Computed values

AlIn4P4Sb [Imm2, No. 44] was studied in CHGNet 0.3.0 (machine-learned potential), where its volume equals 27 Å³ per atom.